Calculated properties

compound & space group & case & measured & functional & remark & result \\
\hline
tetragonal AgInSiSe4 & I-4, No. 82 & Cd-on-Ag substitution (Cd_Ag), 20% Cd doping & - & optB86b-vdW & - & computed widest gap near the Fermi level 1.128 eV; computed gap between filled and empty levels 0.000 eV \\
Hf5PtZn4 & P4/mmm & (101) surface, 6.5 Å film & - & DFT-HSE06 & - & computed band gap 0.0 eV \\
trigonal Hf3Sn2S3Se7 & P3m1, No. 156 & - & - & DFT (LDA) & - & computed widest gap near the Fermi level 0.445 eV; computed gap between filled and empty levels 0.445 eV \\
orthorhombic TiCu6Al & Pmm2, No. 25 & Ga-on-Al substitution (Ga_Al), sublattice concentration 1/4 & - & DFT-PBEsol & - & substitution energy 0.5 eV \\
VRu & - & (110) film, about 8 Å thick, with Mn for the outermost Ru & - & PBEsol+DMFT & - & largest lasting moment of a d shell in the paramagnet 0.534 μB; largest instantaneous moment of a d shell 2.171 μB; mass enhancement of the quasiparticles 1.466 \\
monoclinic LaIn2BiSe4 & P2/m, No. 10 & neutral missing Se atom (v_Se) (next to 2 Bi, 3 In and 1 La), 32-atom host supercell, chemical potentials taken from the elemental phases & - & DFT-r2SCAN & - & formation energy 2.2 eV \\
L12 Ni3Ge & - & - & - & WC & - & density of states within about 0.4 eV of the Fermi level 0.704 states/eV per atom \\
monoclinic TaSn2S4Se2 & Cm, No. 8 & - & - & MS-PBEl & - & density of states within about 0.2 eV of the Fermi level 0.212 states/eV per atom \\
monoclinic AgCdGaSe3 & Cc, No. 9 & - & - & PET-OMat-S (machine-learned potential) & - & shear modulus (Hill average) 15.71 GPa; Young's modulus (Hill average) 42.35 GPa; highest zone-centre vibration of the computed cell 245.9 cm⁻¹; Poisson's ratio (Hill average) 0.348; longitudinal speed of sound in a polycrystal 3.544 km/s; transverse speed of sound in a polycrystal 1.712 km/s \\
(001)-oriented orthorhombic BaMgO2 surface & Pnma, No. 62 & 18.0 Å thick film & - & DFT-HSE06 & doubtful: it includes the strain energy of another functional's geometry & surface energy 0.9 J/m² \\
W5Mo4 & - & (100) film, about 9 Å thick, with Co for the outermost W & - & HSEsol+SOC & - & computed band gap 0.0 eV \\
orthorhombic TiWPt2Al4 & Pmm2, No. 25 & Zn-on-Al substitution (Zn_Al) (site 2 of 4), sublattice concentration 1/16 & - & DFT-r2SCAN & - & lattice constant a 3.858 Å; lattice constant b 4.010 Å; lattice constant c 7.825 Å; mean distance from the doped site to its 12 nearest neighbours 2.763 Å; change in volume per atom -0.161 % \\
(101)-oriented bct Sn surface & I4/mmm, No. 139 & 7.7 Å thick film & Sn (phase not stated): mean surface energy 0.685 J/m² (at high temperature, zero creep) & DFT-HSE06 & doubtful: it includes the strain energy of another functional's geometry & surface energy 0.3 J/m² \\
Hf2CSb & P63/mmc & (11-20) surface, 5.1 Å film & - & DFT-r2SCAN & - & mean distance to the nearest neighbour 2.368 Å; distance between the film's outermost nuclei 4.130 Å; shortest distance between two atoms 2.151 Å \\
(010)-oriented orthorhombic Hf3Rh2CuGaAl2 surface & Amm2, No. 38 & 18.5 Å thick film & - & BEEF-vdW & doubtful & density of states within about 0.2 eV of the Fermi level 0.495 states/eV per atom \\
(100)-oriented orthorhombic MgCdS2 surface & Pna2_1, No. 33 & 7.1 Å thick film & - & HSEsol & - & ionization energy 6.9 eV \\
MnFeCo3Ni3 & Pmmm & - & - & DFT (LDA) & - & density of states within about 0.4 eV of the Fermi level 1.338 states/eV per atom; spin polarisation near the Fermi level -15.98 %; largest spin moment on one atom 2.817 μB \\
(101)-oriented tetragonal Sc2Cu2Sn surface & P4/mbm, No. 127 & 7.8 Å thick film & - & DFT-PBEsol & - & work function 3.3 eV \\
(100)-oriented tetragonal Rb3Mn2Br7 surface & I4/mmm, No. 139 & 7.9 Å thick film & - & HLE16 & not the ground state & ionization energy 6.7 eV \\
(11-20)-oriented rhombohedral Y2NiZnO6 surface & R-3, No. 148 & 5.4 Å thick film & - & DFT (LDA) & doubtful: it includes the strain energy of another functional's geometry & surface energy 1.4 J/m² \\
monoclinic HfTiS2Se2 & Pm, No. 6 & isolated sheet, 1L nanosheet & - & r2SCAN+D3(BJ) & - & mean distance to the nearest neighbour 2.496 Å; height between the outermost atoms 3.131 Å; lattice constant a 3.591 Å; lattice constant b 6.211 Å \\
tetragonal K2TiWN4 & I-4, No. 82 & neutral missing Ti atom (v_Ti), 40-site supercell & - & DFT-r2SCAN & - & net spin moment of the cell 4 μB; largest spin moment on one atom 0.527 μB \\
(001)-oriented monoclinic CsInBr2 surface & C2/c, No. 15 & 13.3 Å thick film & - & DFT-HSE06 & - & electron affinity 1.6 eV \\
(110)-oriented triclinic CaNbO4 surface & P-1, No. 2 & 3.7 Å thick film & - & MACE-MPA-0 (machine-learned potential) & - & surface energy 0.5 J/m² \\
hexagonal Be2Hf & P6/mmm, No. 191 & Li-on-Be substitution (Li_Be), sublattice concentration 1/24 & - & DFT-r2SCAN & - & density of states within about 0.4 eV of the Fermi level 0.524 states/eV per atom \\
(110)-oriented tetragonal ZrAg4 surface & I4/m, No. 87 & 9.2 Å thick film & - & DFT-r2SCAN & - & work function 4.4 eV \\
(100)-oriented tetragonal Sc5SiTe4 surface & I4/m, No. 87 & 13.6 Å thick film & - & DFT-PBEsol & - & surface energy 0.9 J/m² \\
NaCuZrTe3 & Pnma & (001) surface, 16.3 Å film & - & DFT-PBEsol & - & work function 4.5 eV \\
monoclinic MnFeB8 & P2/m, No. 10 & - & - & SevenNet-0 (machine-learned potential) & - & shear modulus (Hill average) 93.73 GPa; Young's modulus (Hill average) 248.7 GPa; highest zone-centre vibration of the computed cell 973.7 cm⁻¹; energy of mixing from MnB4 and FeB4 in the Pnnm structure -6.461 meV/atom; Poisson's ratio (Hill average) 0.327; longitudinal speed of sound in a polycrystal 8.952 km/s \\
(010)-oriented monoclinic Ca2HfPbO6 surface & P2_1/c, No. 14 & 5.8 Å thick film & - & DFT-HSE06 & - & surface energy 1.1 J/m² \\
rhombohedral Hf5N4 & R-3m, No. 166 & - & - & PET-OMAD-S (machine-learned potential) & - & volume 13 Å³ per atom \\
WIr2Ga & P4/mmm & (110) surface, 10.0 Å film & - & MS-PBEl & doubtful: it includes the strain energy of another functional's geometry & surface energy 2.7 J/m² \\